First-principles data

When Na substituting for K (site 4 of 4) in K4SnO4 (P-1) (1 in 16) is calculated with PBEsol, the energy of substitution is 0.19 eV.

When substitutional phosphorus on the carbon site (next to 1 Si, 2 Ti and 1 W) in WTi2SiC4 (Pm, #6) (1 in every 16 substituted) is calculated with r²SCAN+D3(BJ)-ATM, the energy of substitution is 0.14 eV.

We ran r2SCAN on Bi substituting for Sn in BaGaSnH (P3m1) (1 in 9) (remark: doubtful) and found that its energy of substitution is 0.20 eV.

When Li substituting for W in tetragonal WO3 (P4/ncc) (1 in 8) is calculated with PBEsol, the energy of substitution is 8.38 eV.

When substitutional aluminum on the gallium site (12-fold site) in CaPtGa5 (P4/mmm, #123) (1 in every 20 substituted) is calculated with HSE06 (remark: doubtful: it includes the strain energy of another functional's geometry), the energy of substitution is 0.08 eV.

When I substituting for S (site 2 of 2) in 3R-MoS2 (R3m) (1 in 32) is calculated with GAM (remark: doubtful: it includes the strain energy of another functional's geometry), the energy of substitution is 2.02 eV.

When Te substituting for Br (site 3 of 5) in Li4CuBr5 (R3m) (1 in 15) is calculated with MACE-MPA-0+D3(BJ) (machine-learned potential), the energy of substitution is 1.47 eV.

We ran PBEsol on substitutional lithium on the germanium site in Zr3GeO8 (I-42m, #121) (1 in every 4 substituted) and found that its energy of substitution is 6.74 eV.

We ran PET-OMat-S (machine-learned potential) on Cu substituting for Zn in UNi4Zn (F-43m) (1 in 4) and found that its energy of substitution is 0.16 eV.

We ran PBEsol on substitutional silicon on the palladium site in L12 FePd3 (1 in every 24 substituted) and found that its energy of substitution is -1.11 eV.

When substitutional chlorine on the iodine site (site 1 of 2) in caesium chromium triiodide (Pbcn, #60) (1 in every 24 substituted) is calculated with r2SCAN (remark: doubtful: it includes the strain energy of another functional's geometry), the energy of substitution is -0.81 eV.

When substitutional antimony on the silicon site in monoclinic Pt3Si (1 in every 8 substituted) is calculated with r²SCAN+SOC (remark: doubtful: it includes the strain energy of another functional's geometry), the energy of substitution is 1.97 eV.